Within r2SCAN + spin-orbit coupling, n-type conduction in cubic Ga2In6O8Pd (Fm-3m) is found to have a Seebeck coefficient (1e+18 cm⁻³ doping, 600 K) of -368 μV K⁻¹, a Seebeck coefficient (1e+19 cm⁻³ doping, 600 K) of -183 μV K⁻¹ and a Seebeck coefficient (1e+20 cm⁻³ doping, 600 K) of -61 μV K⁻¹. Within r2SCAN + spin-orbit coupling, n-type conduction in tetragonal BaFSbZn (P4/nmm) (remark: The undoped crystal's own electrons and holes change the coefficient by 10 μV/K or more up to 10²⁰ per cm³ at 300 K, up to 10²⁰ at 600 K and up to 10²⁰ at 900 K, and the second set's often at heavier doping and lower temperature too. Those values, of which some even have their sign reversed, hang on the gap, and on giving electrons and holes the same relaxation time. r2SCAN can close a real gap) is found to have a Seebeck coefficient (1e+18 cm⁻³ doping, 600 K) of 0 μV K⁻¹, a Seebeck coefficient (1e+19 cm⁻³ doping, 600 K) of -2 μV K⁻¹ and a Seebeck coefficient (1e+20 cm⁻³ doping, 600 K) of -16 μV K⁻¹. N-type conduction in orthorhombic Bi2MoO6 (Cmce) was studied in r2SCAN + spin-orbit coupling (remark: The undoped crystal's own electrons and holes change the coefficient by 10 μV/K or more up to 10¹⁹ per cm³ at 600 K and up to 10¹⁹ at 900 K, and the second set's often at heavier doping and lower temperature too. Those values hang on the gap, and on giving electrons and holes the same relaxation time. r2SCAN usually makes a gap too narrow. HSE06 gives these bands a gap of 1.02 eV), where its Seebeck coefficient (1e+18 cm⁻³ doping, 600 K) equals -325 μV K⁻¹, its Seebeck coefficient (1e+19 cm⁻³ doping, 600 K) equals -317 μV K⁻¹ and its Seebeck coefficient (1e+20 cm⁻³ doping, 600 K) equals -138 μV K⁻¹. N-type conduction in 1T-S2Zr was studied in r2SCAN + spin-orbit coupling (remark: The undoped crystal's own electrons and holes change the coefficient by 10 μV/K or more up to 10¹⁸ per cm³ at 900 K, and the second set's often at heavier doping and lower temperature too. Those values hang on the gap, and on giving electrons and holes the same relaxation time. r2SCAN usually makes a gap too narrow. HSE06 gives these bands a gap of 1.66 eV), where its Seebeck coefficient (1e+18 cm⁻³ doping, 600 K) equals -703 μV K⁻¹, its Seebeck coefficient (1e+19 cm⁻³ doping, 600 K) equals -505 μV K⁻¹, its Seebeck coefficient (1e+20 cm⁻³ doping, 600 K) equals -311 μV K⁻¹ and its Seebeck coefficient (1e+21 cm⁻³ doping, 600 K) equals -141 μV K⁻¹. P-type conduction in orthorhombic AuKSe (Cmcm) was studied in r2SCAN + spin-orbit coupling, where its Seebeck coefficient (1e+18 cm⁻³ doping, 600 K) equals 635 μV K⁻¹, its Seebeck coefficient (1e+19 cm⁻³ doping, 600 K) equals 438 μV K⁻¹, its Seebeck coefficient (1e+20 cm⁻³ doping, 600 K) equals 255 μV K⁻¹ and its Seebeck coefficient (1e+21 cm⁻³ doping, 600 K) equals 123 μV K⁻¹. Within HSE06 + spin-orbit coupling, p-type conduction in trigonal Ba3O9WY2 (P-3m1) is found to have a Seebeck coefficient (1e+18 cm⁻³ doping, 600 K) of 772 μV K⁻¹, a Seebeck coefficient (1e+19 cm⁻³ doping, 600 K) of 574 μV K⁻¹, a Seebeck coefficient (1e+20 cm⁻³ doping, 600 K) of 379 μV K⁻¹ and a Seebeck coefficient (1e+21 cm⁻³ doping, 600 K) of 206 μV K⁻¹. P-type conduction in wolframite InO4Ta was studied in HSE06 + spin-orbit coupling, where its Seebeck coefficient (1e+18 cm⁻³ doping, 600 K) equals 824 μV K⁻¹, its Seebeck coefficient (1e+19 cm⁻³ doping, 600 K) equals 625 μV K⁻¹, its Seebeck coefficient (1e+20 cm⁻³ doping, 600 K) equals 428 μV K⁻¹ and its Seebeck coefficient (1e+21 cm⁻³ doping, 600 K) equals 241 μV K⁻¹. Within HSE06 + spin-orbit coupling, p-type conduction in half-Heusler BiPdY (F-43m) is found to have a Seebeck coefficient (1e+18 cm⁻³ doping, 600 K) of 7 μV K⁻¹, a Seebeck coefficient (1e+19 cm⁻³ doping, 600 K) of 61 μV K⁻¹ and a Seebeck coefficient (1e+20 cm⁻³ doping, 600 K) of 96 μV K⁻¹. N-type conduction in 3R-CuLaO2 was studied in HSE06 + spin-orbit coupling, where its Seebeck coefficient (1e+18 cm⁻³ doping, 600 K) equals -651 μV K⁻¹, its Seebeck coefficient (1e+19 cm⁻³ doping, 600 K) equals -453 μV K⁻¹, its Seebeck coefficient (1e+20 cm⁻³ doping, 600 K) equals -259 μV K⁻¹ and its Seebeck coefficient (1e+21 cm⁻³ doping, 600 K) equals -97 μV K⁻¹. Electrons in irarsite (IrAsS) (P213) was studied in HSE06 + spin-orbit coupling, where its Seebeck coefficient (1e+18 cm⁻³ doping, 600 K) equals -578 μV K⁻¹, its Seebeck coefficient (1e+19 cm⁻³ doping, 600 K) equals -383 μV K⁻¹, its Seebeck coefficient (1e+20 cm⁻³ doping, 600 K) equals -217 μV K⁻¹ and its Seebeck coefficient (1e+21 cm⁻³ doping, 600 K) equals -140 μV K⁻¹. Within HSE06 + spin-orbit coupling, electrons in tetragonal BaTiO3 (P4mm) is found to have a Seebeck coefficient (1e+18 cm⁻³ doping, 600 K) of -615 μV K⁻¹, a Seebeck coefficient (1e+19 cm⁻³ doping, 600 K) of -417 μV K⁻¹, a Seebeck coefficient (1e+20 cm⁻³ doping, 600 K) of -226 μV K⁻¹ and a Seebeck coefficient (1e+21 cm⁻³ doping, 600 K) of -65 μV K⁻¹. N-type conduction in tetragonal ordered CaGe0.5Si0.5N2 (I-4) was studied in HSE06 + spin-orbit coupling, where its Seebeck coefficient (1e+18 cm⁻³ doping, 600 K) equals -452 μV K⁻¹, its Seebeck coefficient (1e+19 cm⁻³ doping, 600 K) equals -259 μV K⁻¹, its Seebeck coefficient (1e+20 cm⁻³ doping, 600 K) equals -112 μV K⁻¹ and its Seebeck coefficient (1e+21 cm⁻³ doping, 600 K) equals -106 μV K⁻¹. Within r2SCAN + spin-orbit coupling, n-type conduction in monoclinic O14P2Sr2Te2Zn3 (P21/c) is found to have a Seebeck coefficient (1e+18 cm⁻³ doping, 600 K) of -639 μV K⁻¹, a Seebeck coefficient (1e+19 cm⁻³ doping, 600 K) of -441 μV K⁻¹, a Seebeck coefficient (1e+20 cm⁻³ doping, 600 K) of -247 μV K⁻¹ and a Seebeck coefficient (1e+21 cm⁻³ doping, 600 K) of -85 μV K⁻¹. P-type conduction in tetragonal Ba3O5Sc2Se (P4/mmm) was studied in r2SCAN + spin-orbit coupling, where its Seebeck coefficient (1e+18 cm⁻³ doping, 600 K) equals 626 μV K⁻¹, its Seebeck coefficient (1e+19 cm⁻³ doping, 600 K) equals 428 μV K⁻¹, its Seebeck coefficient (1e+20 cm⁻³ doping, 600 K) equals 238 μV K⁻¹ and its Seebeck coefficient (1e+21 cm⁻³ doping, 600 K) equals 109 μV K⁻¹. Within r2SCAN + spin-orbit coupling, p-type conduction in rock-salt GaN (remark: The undoped crystal's own electrons and holes change the coefficient by 10 μV/K or more up to 10¹⁸ per cm³ at 900 K, and the second set's often at heavier doping and lower temperature too. Those values hang on the gap, and on giving electrons and holes the same relaxation time. r2SCAN usually makes a gap too narrow. HSE06 gives these bands a gap of 1.90 eV) is found to have a Seebeck coefficient (1e+18 cm⁻³ doping, 600 K) of 817 μV K⁻¹, a Seebeck coefficient (1e+19 cm⁻³ doping, 600 K) of 619 μV K⁻¹, a Seebeck coefficient (1e+20 cm⁻³ doping, 600 K) of 422 μV K⁻¹ and a Seebeck coefficient (1e+21 cm⁻³ doping, 600 K) of 230 μV K⁻¹. Holes in Ba3LaScS6 (R-3c) was studied in HSE06 + spin-orbit coupling, where its Seebeck coefficient (1e+18 cm⁻³ doping, 600 K) equals 748 μV K⁻¹, its Seebeck coefficient (1e+19 cm⁻³ doping, 600 K) equals 550 μV K⁻¹, its Seebeck coefficient (1e+20 cm⁻³ doping, 600 K) equals 354 μV K⁻¹ and its Seebeck coefficient (1e+21 cm⁻³ doping, 600 K) equals 170 μV K⁻¹.